First-principles data

Calculations on the (0001) surface plane of Ba3Ni17Ga10 in P-3m1, trigonal with r2SCAN yield a specific surface energy of 0.84 J/m^2.
Calculations on Ba3Hf2O7 in I4/mmm, tetragonal with a learned potential, on slabs that it relaxed and DFT didn't yield a ⟨γ⟩_Wulff (MLIP-relaxed slabs, not DFT-relaxed) of 1.02 J/m^2, an area fraction of the dominant facet family in the Wulff shape (MLIP-relaxed slabs, no DFT relaxation) of 46 %, an equilibrium crystal shape (ECS) flatness (slabs relaxed by ML potential, not DFT) of 1.69, an elongation of the equilibrium crystal shape from slabs relaxed with a machine-learned potential rather than DFT of 1 and a sphericity Ψ of the Wulff construction from slabs optimized with a machine-learned interatomic potential and not with DFT of 0.84.
With HSE06, we obtain for PbIn16Se7S16 in C2, monoclinic an E_f of -0.61 eV/atom.
Calculations on NbCu2Au15In2 in C2/m, monoclinic with HSE06 yield a volumetric mass density of 16.29 g/cm^3 and a formation energy ΔE_cp relative to the most competing phases of 13 meV per atom.